Simulation summary

$\mathrm{Ir_{Si}}$ in 4H-SiC (4H polytype, charge -2, spin 3/2, on the hexagonal site of Si, about C3v symmetry, nucleus: C with 3 Si at 1.82 to 1.83 Å and 1 Ir at 2.08 Å, 2.08 Å from the atom with the most spin) was studied in r2SCAN on HSE06 geometries, where its spin density integrated over the atom's Voronoi cell equals 0.156 electrons.